Simulation summary

Ba4SiCl4 [C2/m], lanthanum-for-barium substitution (La_Ba) (next to 4 Cl and 2 Si), 1 in 12
functional: PBEsol
remark: doubtful
energy of substitution: 0.26 eV

magnesium hafnium nitride (MgHf4N5) [I4/m], (100) surface, 10.6 Å film
functional: HSE06
computed band gap: 0.00 eV

ZrAu3 [Pmmn]
functional: PBEsol
mean atomic volume: 17.8 Å^3/atom

strontium palladium aluminum silicide (Sr2Pd3AlSi4) [C222]
functional: MVS
average DOS within approximately ±0.4 eV of the Fermi level: 0.348 states/eV per atom